Calculated properties

| Formula | Case | Functional | Remark | Result |
|---|---|---|---|---|
| bare Ge(100)-p(2×2), buckled-dimer reconstruction | reaction N2H4 → NHNH2* + H* (dissociative adsorption), lateral cell area of 1.28 nm² | r2SCAN+rVV10 | not checked against measurements | adsorption energy of the reactant before it reacts (negative values mean binding) -1.44 eV; product energy referenced to the separated reactants -1.04 eV; reaction energy ΔE, separated reactants → product, at the most favorable site found -1.47 eV |
| clean InN(10-10) surface | reaction GeH4(g) → GeH3* + H* (dissociative adsorption; GeH3 goes to the In atom and H to the N atom) at two bonded surface atoms (bare In and bare N), lateral cell area of 1.61 nm² | RPBE//r2SCAN+rVV10 | not checked against measurements | adsorption energy of the reactant before it reacts (negative values mean binding) 0.11 eV; product energy referenced to the separated reactants -2.00 eV |
| Si(111), with one Cl on each top Si atom | etch step (*Si)2SiCl2 + H(g) → (*Si)SiHCl2 + *Si• (H• breaking the Si-Si back bond; once the site has reacted with 1 Cl2), 1.15 nm² cell | r2SCAN+rVV10 | not checked against measurements; an adsorbed atom starts beneath the surface; includes the strain of a crowded layer | ΔE_ads before reaction (negative if bound) -0.06 eV |
| hydroxylated α-cristobalite SiO2(101) (4.9 OH/nm², single silanols) | etch step (*O)3SiF + HF(g) → (*O)2SiF2 + *OH (HF breaking the Si-O back bond; biaxially strained by +4%), 1.76 nm² slab model | r2SCAN+rVV10 | not checked against measurements | ΔE_ads prior to reaction (< 0 when bound) -0.80 eV; relative energy of the product (separated reactants = 0) -0.41 eV; ΔE_rxn (separated reactants → product, best site found) -0.54 eV |
| (0001) surface of β-Si3N4 covered with NH2 (6.0 nm⁻²) and NH (6.0 nm⁻²) | reaction N-H* + SiMe2(OMe)2 → N-SiMe2(OMe)* + MeOH (first ligand exchange), lateral cell size 1.50 nm² | HSE06-D3(BJ)//r2SCAN+rVV10 | not checked against measurements | ΔE_ads of the pre-reaction complex (negative when bound) -0.62 eV; reaction energy with reactants and products at infinite separation -0.05 eV; relative energy of the adsorbed product state before desorption (separated reactants = 0) -0.47 eV; gaseous product desorption energy 0.41 eV |
| bare Mo(110) | reaction CCTBA → CO* + C11H10Co2O5* (dissociative adsorption), 1.12 nm² cell | RPBE//r2SCAN+rVV10 | not checked against measurements | adsorption energy of the reactant before it reacts (negative values mean binding) -2.11 eV; product energy referenced to the separated reactants -1.90 eV; reaction energy ΔE, separated reactants → product, at the most favorable site found -3.54 eV |
| hydroxylated α-Al2O3(1-102) slab carrying 4.1 terminal OH and 4.1 bridging OH groups per square nanometre | reaction O-H* + TiCl4 → O-TiCl3* + HCl (first ligand exchange), lateral cell size 1.22 nm² | RPBE//r2SCAN+rVV10 | not checked against measurements | ΔE_ads of the pre-reaction complex (negative when bound) -0.10 eV |
| bare ZnS(110) (zinc-blende phase) | etch step *ZnF + HF(g) → *ZnF-F + H (on 1 S) (HF splitting its H-F bond; once the site has reacted with 1 HF), A = 1.22 nm² per surface cell | RPBE//r2SCAN+rVV10 | not checked against measurements | ΔE_ads before reaction (negative if bound) -0.73 eV; energy of reaction, separated reactants to product 0.19 eV |
| strained Ge0.875Sn0.125(001)-(2×1):H, lattice-matched in plane to Ge (−1.9%), with the reaction site excluded from the H coverage | reaction SiH2Cl2(g) → SiH2Cl* + Cl* (dissociative adsorption) at the two atoms of one dimer (bare Ge and bare Ge), lateral cell area of 2.56 nm² | rev-vdW-DF2//r2SCAN+rVV10 | not checked against measurements; one random arrangement of the alloy | adsorption energy of the reactant before it reacts (negative values mean binding) -0.41 eV; product energy referenced to the separated reactants -1.21 eV |
| bare AlN(10-10) | etch step CF4(g) → CF2 (on 1 N) + 2 F (each on 1 Al), with the surface's Al-N formed, and Al-N parted (CF4 breaking its C-F bond), 0.93 nm² cell | rev-vdW-DF2//r2SCAN+rVV10 | not checked against measurements; crowded by its periodic images | ΔE_ads prior to reaction (< 0 when bound) -0.26 eV; relative energy of the product (separated reactants = 0) -5.19 eV |
| amorphous InGaZnO4 surface with an OH density of 6.9 nm⁻² | reaction O-SnBr3* + H2O → O-SnBr2(OH)* + HBr (co-reactant's ligand exchange; following O-H* + SnBr4 → O-SnBr3* + HBr; the grafted Sn is bonded to three O of the surface), lateral cell area of 1.16 nm² | rev-vdW-DF2//r2SCAN+rVV10 | not checked against measurements; one patch of a glass that a learned potential made | adsorption energy of the reactant before it reacts (negative values mean binding) -0.96 eV; energy of the separated products relative to the separated reactants, at the best site found 0.31 eV |
| MgF2(110) slab | ligand transfer F* + Si(CH3)3(NMe2) → NMe2* + SiF(CH3)3, which hands NMe2 to a top Mg atom (originally bonded to 5 F), A = 1.58 nm² per surface cell | ωB97M-V//r2SCAN+rVV10 | not checked against measurements | ΔE_ads before reaction (negative if bound) -1.36 eV; ΔE (separated reactants → separated products) 1.37 eV; reaction energy with products still adsorbed, relative to the separated reactants 0.42 eV; E_des of the gaseous product 0.95 eV |